Simulation summary

Compound	Symmetry	System	Functional	Remark	Result
BaRh2GaAs	I4mm, No. 107	-	r²SCAN+SOC	-	electronic DOS in a window of about ±0.2 eV centered on the Fermi energy 0.266 states/eV per atom
Ir2Pt	-	slab cut parallel to the (010) plane, ca. 12 Å thick, outermost iridium exchanged for copper	DFT (PBEsol)	-	nearest-neighbor distance averaged over all atoms 2.648 Å; height difference Δz between the highest and lowest atoms 9.457 Å; shortest interatomic distance between a substituted site and the remainder of the film 2.612 Å
Ba5Sr5Mg2	C2/m, No. 12	Sc on the Sr site (13-fold site), 1 of 15 replaced	DFT (r2SCAN)	-	energy of substitution 1.2 eV
D03 Mg3Y	-	neutral Mg monovacancy (next to 8 Mg), 32 atoms per supercell	HSE03	-	electronic DOS in a window of about ±0.4 eV centered on the Fermi energy 0.452 states/eV per atom
Y2TeS	P6_3/mmc, No. 194	(11-20) surface, film 6.0 angstroms in thickness	DFT (r2SCAN)	-	calculated E_gap 0.0 eV
BaNiSe2O8	R-3, No. 148	neutral O monovacancy (4-fold site), 36 atoms per supercell	hybrid DFT (HSE06)	-	calculated width of the largest electronic gap close to EF 4.379 eV; calculated HOMO-LUMO gap 4.379 eV; net magnetic moment of the simulation cell (spin only) 6 Bohr magnetons; largest single-site spin moment (m_max) 1.778 Bohr magnetons
B20 PdAl	-	-	rMS-RPBEl	-	electronic DOS in a window of about ±0.4 eV centered on the Fermi energy 0.268 states/eV per atom
VFe4AlSi2	R-3m, No. 166	Mo on the vanadium site, 1 of 4 replaced	DFT (PBEsol)	doubtful: the moment doesn't fit the electron count, so bands are partly filled on this k-mesh	net magnetic moment of the simulation cell (spin only) 0.834 Bohr magnetons; largest single-site spin moment (m_max) 0.095 Bohr magnetons
Rh4Pt5Zn	P4/mmm, No. 123	(110) surface, film 7.7 angstroms in thickness	TM	-	workfunction 5.3 eV
NiGe4	P4/nbm	(101) surface, 7.6 Å film	DFT-LDA	doubtful	electronic DOS in a window of about ±0.2 eV centered on the Fermi energy 0.309 states/eV per atom
Y2Pt3Pd3	Pmmm, No. 47	Ag on the Pt site (site 3 of 3), 1 of 12 replaced	rev-vdW-DF2	-	electronic DOS in a window of about ±0.4 eV centered on the Fermi energy 0.603 states/eV per atom
Nb3S	C2, No. 5	N on the S site, 1 of 8 replaced	DFT (PBEsol)	-	electronic DOS in a window of about ±0.4 eV centered on the Fermi energy 0.633 states/eV per atom
Ba2Ga3Al4Ge	P-4m2, No. 115	Bi on the Ge site, 1 of 4 replaced	DFT-LDA	doubtful: it includes the strain energy of another functional's geometry	energy of substitution 0.7 eV
NaSbSeS	P2/m	-	PET-OMat-S (machine-learned potential)	-	V/N 25 Å^3/atom
Sr2VInAl2S8	P-42m	-	DFT (r2SCAN)	-	V/N 25 Å^3/atom
W2V2S7Se	P1, No. 1	Sb on the vanadium site (site 1 of 2), 1 of 4 replaced	rVV10	-	electronic DOS in a window of about ±0.4 eV centered on the Fermi energy 0.282 states/eV per atom; spin polarization near the Fermi level -2.55 %; net magnetic moment of the simulation cell (spin only) 2.677 Bohr magnetons; largest single-site spin moment (m_max) 0.854 Bohr magnetons